the third intermediate in the aqueous cleavage of the Ti-N bond of TiF3-NHTi(OH)3 (a cluster model of the oxidised surface of a nitride of Ti) by HO2⁻ (keeping its O-O bond) (3 further explicit waters, etchant at 1 mol/L, a path on which the metal first binds the new group; at this point: with the bond whole and a new group other than water on the metal) was studied in B3LYP-D4/C-PCM, where its Ti-N distance (bond to the leaving group) equals 2.165 Å.
the reactant complex of the gas-phase ligand exchange Ti(N(CH3)2)3Cp + Al(CH3)3 → Ti(N(CH3)2)2(CH3)Cp + Al(N(CH3)2)(CH3)2 (singlet) was studied in ωB97X-D3(BJ), where its Ti-N distance (bond that the reaction breaks) equals 2.10 Å, its Ti-N Mayer bond order (bond that the reaction breaks) equals 0.63, its Al-C distance (bond that the reaction breaks) equals 1.98 Å, its Al-C Mayer bond order (bond that the reaction breaks) equals 1.04, its Ti-C distance (bond that the reaction forms) equals 3.78 Å and its Ti-C Mayer bond order (bond that the reaction forms) equals 0.04.